Simulation summary

ordered Hg0.5Zn0.5Se0.5Te0.25S0.25 in R3m, rhombohedral | PBE (remark: doubtful: the cell and its end members may not have kept one structure) | formation energy referenced to the R3m phases of HgZnSeTe and HgZnSeS: 17.18 meV atom⁻¹